Formula & Space group & System & Theory & Result \\
\hline
F1 Li1 O1 V1 & P4/mmm & transition: Néel & PBE+U linear response & Curie-Weiss temperature from linear response -690 K; magnon bandwidth from linear-response theory 74 meV; spin-wave velocity (linear response) 22.3 km s⁻¹ \\
Sr3V2H2O5 & I4/mmm & - & r2SCAN linear response & Curie-Weiss temperature from linear response -34 K \\